Simulation summary

Q: What does PW91 give for a Zn atom occupying a Ge lattice site (Zn_Ge) in Al6GeSi in P-6m2, hexagonal (25% Zn)?
A: The density of states within about 0.4 eV of the Fermi energy is 0.426 states/eV per atom.

Q: What does LDA give for Al4C5HfZr in R3m, rhombohedral?
A: The density of states within about 0.4 eV of the Fermi energy is 0.156 states/eV per atom.

Task: estimate the LAK result for AuCdLi2 in Fm-3m, cubic.
Answer: density of states within about 0.4 eV of the Fermi energy 0.306 states/eV per atom

Q: What does PBE give for GePdPt in Pm, monoclinic?
A: The density of states within about 0.4 eV of the Fermi energy is 0.228 states/eV per atom.

Task: estimate the PBE result for an As atom occupying a Si lattice site (As_Si) (next to 3 Pb and 1 Si) in PbSi3 in R3m, rhombohedral (16.7% As).
Answer: density of states within about 0.4 eV of the Fermi energy 0.383 states/eV per atom

Q: What does vdW-DF give for Mo3PtSe8 in Pmm2, orthorhombic?
A: The density of states within about 0.4 eV of the Fermi energy is 0.363 states/eV per atom.

Q: What does RPBE give for the neutral In vacancy (V_In) (4-fold site) in CuIn5O8 in F-43m, cubic (28-atom cell) (remark: doubtful)?
A: The density of states within about 0.4 eV of the Fermi energy is 0.525 states/eV per atom.

Q: What does LDA give for an Ag atom occupying a Pb lattice site (Ag_Pb) in PbPd6Zn in P4/mmm, tetragonal (1 in 4)?
A: The density of states within about 0.4 eV of the Fermi energy is 0.860 states/eV per atom.

Q: What does r2SCAN give for CHf2Sn MAX phase?
A: The density of states within about 0.4 eV of the Fermi energy is 0.338 states/eV per atom.

Task: estimate the PBEsol result for P substituting for C in Si3C in R-3m (1 in 8).
Answer: density of states within about 0.4 eV of the Fermi energy 0.205 states/eV per atom

Task: estimate the rev-vdW-DF2 result for a P atom occupying a Se lattice site (P_Se) (next to 3 W) in NbSe4W in P-6m2, hexagonal (1 in 16).
Answer: density of states within about 0.4 eV of the Fermi energy 0.542 states/eV per atom

Q: What does PBE give for an As atom occupying a Si lattice site (As_Si) (next to 3 Co, 1 Ni and 6 Si) in CoNi2Si6 in P-3m1, trigonal (1 in 24)?
A: The density of states within about 0.4 eV of the Fermi energy is 0.228 states/eV per atom.

Q: What does LAK give for the neutral Cu vacancy (V_Cu) in Cu2IN2Sc in P-6m2, hexagonal (24-atom cell)?
A: The density of states within about 0.4 eV of the Fermi energy is 0.704 states/eV per atom.

Task: estimate the PBE result for a neutral Y vacancy in Y3ScCu4 in Im-3m (32-atom cell).
Answer: density of states within about 0.4 eV of the Fermi energy 0.788 states/eV per atom

Task: estimate the r2SCAN result for the neutral Ag vacancy (V_Ag) (10-fold site) in beta-silver telluride (24-atom cell) (remark: doubtful).
Answer: density of states within about 0.4 eV of the Fermi energy 0.205 states/eV per atom

Task: estimate the vdW-DF-cx result for Al3B3N3PSb2 in P-62m, hexagonal (remark: doubtful).
Answer: density of states within about 0.4 eV of the Fermi energy 0.070 states/eV per atom